Within HSE06-D3//r2SCAN+rVV10, acetone adsorbed on amorphous SiO2 with 2.1 OSiMe3 and 2.1 OH per nm² (molecular adsorption, coverage 0.69 nm⁻²) (remark: not checked against measurements; distant slab atoms move, so it may depend on the cell's size; one small patch, and a learned potential made the glass; the surface is metastable, as it has a lower form; at best metastable, as a reacted form is lower in r2SCAN+rVV10) is found to have an adsorption energy (negative if bound) of -0.66 eV.